Calculated properties

## zinc blende ZnO with Na on 8.33% of the cation sites and Y on 8.33% of the cation sites, stress-free, one quasi-random Zn40Na4Y4O48 cell
LDA results
remark: not checked against measurements
cell parameter a: 4.569 Å

## diffusion of the pair of substitutional S and a vacancy on Ni sites along the (101) twin boundary in MnP-type NiSi
r2SCAN results
remark: not checked against measurements; a lower path may exist
migration energy barrier in the [010] direction: 2.08 eV
migration energy barrier in the [1̄01] direction: 2.01 eV
minimum migration barrier over directions, relative to the bulk value: -0.13 eV
migration barrier in the easiest direction minus the bulk's, plus the segregation energy: -1.95 eV

## 4H-silicon carbide (P6₃mc), arsenic–fluorine defect pair (As_Si–F_C), 4H polytype, charge +1, spin 1/2, on the hexagonal site of Si and the quasi-cubic site of C, about C1 symmetry, nucleus: Si with 4 C at 1.88 to 1.89 Å, 2.94 Å from the atom with the most spin
HSE06 results
remark: the isotropic part lacks core polarization
²⁹Si A-tensor principal component of least magnitude: -36.2 MHz
middle principal silicon-29 HFC value by magnitude: -37.4 MHz
largest-magnitude principal value of the ²⁹Si hyperfine tensor: -43.2 MHz

## WCl₄(SH) + Cl⁺ + 2e⁻ channel in the electron ionization of gas-phase WCl₅(SH)
CCSD(T)//ωB97X-D3(BJ) results
remark: not checked against measurements; some of this molecule's thresholds have a large triples correction
thermochemical threshold at 0 K: 14.71 eV

## bare W(110), band of the twist of CH2 bonded to C and Ru (mixed with the rock of CH2 bonded to C and Ru; 2 modes per cell) at the reacting site after the step Ru(dmbd)(CO)3 → Ru(dmbd)(CO)2* + CO* (dmbd = 2,3-dimethylbutadiene), 1.1 nm² cell
r2SCAN+rVV10 results
remark: such values missed their lab check in r2SCAN+rVV10; the product may have lower forms
harmonic vibrational frequency of the band's lowest mode: 758 1/cm
position of the band's highest-lying mode in the harmonic approximation: 780 1/cm

## CHCHCHC* → CHCHC* + CH* on the Al/Cu-terminated θ-CuAl₂(101) surface
r2SCAN+rVV10//rev-vdW-DF2 results
remark: the same calculation in rev-vdW-DF2 missed its lab check
activation energy from the adsorbed reactant: 1.63 eV

## reaction of gaseous SiH(N(CH₃)₂)3 with BH₃ to give SiH₂(N(CH₃)₂)2 and BH₂N(CH₃)₂
ωB97X-D3(BJ) results
d(Si-N) for the reacting bond of reactant 1: 1.72 Å
BO_Mayer(Si–N) of the reacting bond in reactant 1: 1.14
Hirshfeld charge q_Si in reactant 1: 0.41 e
length of the reacting B–H bond in the second reactant: 1.20 Å
second-reactant Mayer bond order for the B–H bond that undergoes reaction: 0.98
Hirshfeld partial charge on the B atom of the second reactant: 0.18 e

## α-cristobalite SiO2(101) with 4.9 single silanols per nm², reaction O-WCl4* + H2O2 → O-WCl3(OOH)* + HCl (co-reactant's ligand exchange; following O-H* + WCl5 → O-WCl4* + HCl; the grafted W is bonded to one O and one OH of the surface), 1.63 nm² cell
HSE06-D3(BJ)//r2SCAN+rVV10 results
remark: r2SCAN+rVV10 missed its lab check on barriers; a lower path may exist; the saddle may be that of another motion
activation energy with respect to the adsorbed reactant: 1.18 eV
transition-state energy relative to the separated reactants: -0.03 eV
Eb,rev from an intermediate state: 0.30 eV
overall reaction barrier, maximum energy rise from any state to a subsequent state, including product desorption: 1.23 eV

## the first transition state in the aqueous cleavage of the Ga-O bond of Ga(OH)2(H2O)-OIn(OH)2(H2O) (a cluster model of an oxide of In, Ga, Zn or Sn, such as IGZO or ITO) by oxalic acid, 3 further explicit waters, etchant at 1 mol/L, a path on which the metal first binds the new group; at this point: Ga-O forms
ωB97M-V/SMD//B3LYP-D4 results
Wiberg bond index of the forming Ga–O bond: 0.19

## monoclinic ordered Sc₀.₁₂₅Al₀.₈₇₅N (Cm), niobium substitutional on scandium (Nb_Sc), chemically ordered alloy
r2SCAN results
remark: the spin is unsure
μ_Nb in the PAW sphere at defect charge state q = -1: 1.54 Bohr magnetons

## Ga-doped polar orthorhombic Hf₀.₇₅Zr₀.₂₅O₂ (Pca2₁) with Ga on 6.25% of cation sites and charge-compensating vacancies on 1.56% of O sites, σ = 0, Hf₂₃Zr₇Ga₂O₆₃ SQS (one configuration), lowest path found for P reversal of 32 f.u., no constraint on the path
r2SCAN+rVV10 results
remark: the saddle is unconfirmed
V/N_cation at the transition state: 33.12 Å^3
calculated bandgap energy (at the transition state): 4.3 eV

## zinc-blende indium phosphide, arsenic substitutional on indium (As_In), q = +1, S = 1/2, n_def = 1 × 10²⁰ cm⁻³, no scattering by free electrons or holes
r2SCAN + T-matrix and Boltzmann transport results
remark: this method missed its lab check on dopants that give free carriers; leaves out scattering by the defect's spin or reorientation
lattice thermal conductivity at 300 K with defect scattering from the mass difference only: 48.2 W m-1 K-1

## trifluoroacetylacetone (enol) adsorbed on bare monoclinic ZrO2(-111), intact molecule, surface coverage 0.75 nm^-2
r2SCAN+rVV10 results
remark: at best metastable, as a reacted form is lower in r2SCAN+rVV10
surface preparation energy (distortion to the adsorption geometry): 1.70 eV
E(adsorbate in adsorbed geometry) − E(relaxed free adsorbate): 2.45 eV
interaction energy of the deformed adsorbate and surface: -6.45 eV
nonlocal dispersion component of E_ads: -0.66 eV

## H_i in a-In-Si-O (In:Si = 14:1), 152-atom model no. 2, EF = E_CBM, chemical potential from ½H₂
HISS results
remark: a learned potential made the glass; not checked against measurements; includes a lasting rearrangement of the glass
lowest formation energy over all sites for a hydroxyl next to two trapped electrons at charge -1: -0.08 eV

## amorphous In-Zn-O with In:Zn = 1:5, In atom (bonded to 5 O at 2.06 to 2.26 Å), quenched, defect-free, sample ID 4
r2SCAN results
remark: such values missed their lab check, which had only other elements; a learned potential made the glass
nuclear quadrupole interaction constant C_Q(¹¹⁵In): 120 MHz
asymmetry parameter η of the electric field gradient tensor: 0.44

## amorphous In-Ga-Zn oxide (In:Ga:Zn = 2:1:2), O atom (bonded to 1 In, 1 Ga and 2 Zn; 3.41 Å from the defect) at an O vacancy (charge 0; the missing O was bonded to 2 In and 1 Zn; nearest metals In at 1.9 Å, Zn at 2.3 Å, Zn at 2.6 Å, In at 2.7 Å and Zn at 3.2 Å)
r2SCAN results
remark: such values missed their lab check; a learned potential made the glass; it may ionize in a larger cell
¹⁷O C_Q: 1.50 MHz
asymmetry parameter η of the electric field gradient tensor: 0.76

## 4H-SiC slab with SiO₂-covered polar surfaces, C atom (bonded to 3 Si at 1.84 to 1.90 Å and 1 Sb at 2.14 Å; bonded to the added Sb; 1.4 Å into the 4H-SiC from the interface at the Si face (0001) of 4H-SiC) at a Si dangling bond (backed by three C) with Sb in place of the Si (charge 0; 0.3 Å into the 4H-SiC from the interface at the Si face (0001) of 4H-SiC) in a stack
HSE06 ΔSCF results
remark: atoms' shifts narrowly missed their lab check; one small model of the interface
C 1s core-level shift relative to the mean binding energy inside defect-free 4H-SiC: -0.05 eV

## Zn_i point defect near the interface of a-Al₂O₃ on a-InGaZn₄O₇, 5.5 Å into the amorphous Al2O3 from interface 1, bonded to 4 O at charge +2, Fermi level at the VBM of amorphous InGaZn4O7, against hcp Zn
HSE06 results
remark: one site in one model; includes a wider rearrangement of the stack; the defect moves or rebonds away from this site; not converged with the cell's size; a hybrid's energy for a metal is a doubtful reference; not checked against measurements
defect formation energy in charge state +2: -4.89 eV

## HI adsorbed on Ru(0001) precovered with 5.9 C2H5 per nm², 1.02 nm² cell
rev-vdW-DF2 results
remark: this method missed its lab check on clean surfaces; an adsorbed state may be short-lived; it binds differently on the clean surface
ΔΔE_ads vs. clean surface (positive = weaker binding): 0.52 eV

## freestanding (001)-oriented monoclinic ZrO₂ (P21/c) thin film with a thickness of 6 cation layers, 2×1 lateral cell (54 Å²), no adsorbates, 2 substitutional Dy at Zr sites and 1 V_O, dopants in the subsurface cation layer
LDA on r2SCAN+rVV10 geometries results
remark: not checked against measurements; includes a lasting rearrangement of the host
incorporation energy per Dy dopant from C-type Dy₂O₃, with monoclinic ZrO₂ as by-product: -0.107 eV per Dy
dopant-induced shift in the vacuum-level step ΔE_vac (dopant side minus far side): -0.50 eV

## polar Pca2₁ phase of Hf₀.₅Zr₀.₅O₂ with 3.12 cat.% Sc and H on 1.56% of anion sites, zero external stress, one Zr₁₆Hf₁₅ScO₆₃H SQS supercell, one domain, index 1 for the long axis and 3 for the polar axis, pointing along P relative to fluorite
r2SCAN+rVV10 results
remark: not checked against measurements
e33: -1.43 C m⁻²
e31: -1.53 C m⁻²
e32: -1.61 C m⁻²
e15: -0.24 C m⁻²
e24: 0.65 C m⁻²

## uncoated TiN(100) substrate, ordered monolayer of the sulfonic acid C10H5F17O3S (R-SO3H → RSO3* + ½ H2, R = 1H,1H,2H,2H-perfluorodecyl), packing density 3.2 molecules/nm², 2 per supercell
BEEF-vdW on rev-vdW-DF2 geometries results
remark: not checked against measurements
reaction energy per molecule relative to the uncoated surface and gas-phase molecules (negative = favorable): -3.29 eV
bare-substrate work function: 3.14 eV

## hydroxylated w-ZnO(0001) with a bridging OH coverage of 5.6 nm⁻², C atom (in C2H6InO; bonded to 2 H, C and In) of the adsorbed product of the step O-InEt2* + H2O → O-InEt(OH)* + C2H6 (earlier: InEt3 binds at O-H and loses Et as C2H6), surface concentration Γ = 0.92 nm⁻²
r2SCAN ΔSCF on r2SCAN+rVV10 geometries results
remark: not checked against measurements; the slab has an unscreened polarization field; the product may have lower forms
core-level C 1s binding-energy shift (relative to C bonded to 2 H, C and In in gaseous InEt3): -1.54 eV
initial-state part of the C 1s shift (relative to C bonded to 2 H, C and In in gaseous InEt3): -0.54 eV
final-state (screening) part of the C 1s shift (relative to C bonded to 2 H, C and In in gaseous InEt3): -1.00 eV

## amorphous Ga-Zn-O with Ga:Zn = 2:1, O atom (bonded to 2 Ga and 1 Zn; 3.79 Å from the defect) at an O vacancy with one H 2.2 Å away (charge -1; as H on metal; the missing O was bonded to 2 Ga and 1 Zn; the metals nearest to the vacant site are Ga at 1.2 Å, Zn at 1.9 Å, Ga at 2.4 Å, Ga at 2.7 Å and Zn at 3.1 Å)
HSE06 on r2SCAN geometries results
remark: such values missed their lab check; a learned potential made the glass; metals trap two of the electrons
¹⁷O C_Q: 3.88 MHz